DFT results

1. CuLiCs2TeSe (space group P4/nmm): r2SCAN+rVV10 mean surface energy of the equilibrium morphology 0.26 J/m2, dominant facet family's share of the equilibrium crystal shape (ECS) area 40 %, flatness of the Wulff polyhedron 1.69, crystal elongation from the Wulff construction 1, degree of sphericity of the equilibrium crystal habit 0.88, ΔE_f (5 nm particle) -0.940 eV atom⁻¹
2. Y4N3F3 (space group I2_13): r2SCAN net magnetic moment μ 0.0 μB per atom